First-principles data

1. TaVNi6 (No. 65), [100] axis strained uniaxially by +1%: optB88-vdW electronic density of states near the Fermi level (within about 0.2 eV) 0.564 states/eV per atom